1. gaseous Hf(NH2)2(NMe2), name: diamido(dimethylamido)hafnium: G0W0@ωB97X-D3(BJ)//ωB97X-D3(BJ) (remark: not checked against measurements) binding energy of occupied level 13, counted from the highest, with levels of like energy grouped 15.9 eV, binding energy of occupied level 14, counted from the highest, with levels of like energy grouped 15.9 eV, binding energy of occupied level 15, counted from the highest, with levels of like energy grouped 19.9 eV, binding energy of occupied level 16, counted from the highest, with levels of like energy grouped 22.9 eV, binding energy of occupied level 17, counted from the highest, with levels of like energy grouped 25.4 eV, binding energy of occupied level 18, counted from the highest, with levels of like energy grouped 27.1 eV
2. gaseous Zn(NEt2), name: (diethylamido)zinc: G0W0@ωB97X-D3(BJ)//ωB97X-D3(BJ) (remark: not checked against measurements) binding energy of occupied level 13, counted from the highest, with levels of like energy grouped 15.8 eV, binding energy of occupied level 14, counted from the highest, with levels of like energy grouped 16.7 eV, binding energy of occupied level 15, counted from the highest, with levels of like energy grouped 16.8 eV, binding energy of occupied level 16, counted from the highest, with levels of like energy grouped 16.8 eV, binding energy of occupied level 17, counted from the highest, with levels of like energy grouped 19.2 eV, binding energy of occupied level 18, counted from the highest, with levels of like energy grouped 20.1 eV
3. gaseous Ir(dmae)2, name: bis(2-dimethylaminoethoxo)iridium: G0W0@ωB97X-D3(BJ)//ωB97X-D3(BJ) (remark: not checked against measurements) binding energy of occupied level 13, counted from the highest, with levels of like energy grouped 12.6 eV, binding energy of occupied level 14, counted from the highest, with levels of like energy grouped 12.9 eV, binding energy of occupied level 15, counted from the highest, with levels of like energy grouped 13.2 eV, binding energy of occupied level 16, counted from the highest, with levels of like energy grouped 13.3 eV, binding energy of occupied level 17, counted from the highest, with levels of like energy grouped 13.7 eV, binding energy of occupied level 18, counted from the highest, with levels of like energy grouped 14.1 eV
4. gaseous TaF5(NMe3), name: pentafluoro(trimethylamine)tantalum: G0W0@ωB97X-D3(BJ)//ωB97X-D3(BJ) (remark: not checked against measurements) binding energy of occupied level 13, counted from the highest, with levels of like energy grouped 16.3 eV, binding energy of occupied level 14, counted from the highest, with levels of like energy grouped 16.6 eV, binding energy of occupied level 15, counted from the highest, with levels of like energy grouped 16.9 eV, binding energy of occupied level 16, counted from the highest, with levels of like energy grouped 17.1 eV, binding energy of occupied level 17, counted from the highest, with levels of like energy grouped 17.3 eV, binding energy of occupied level 18, counted from the highest, with levels of like energy grouped 17.3 eV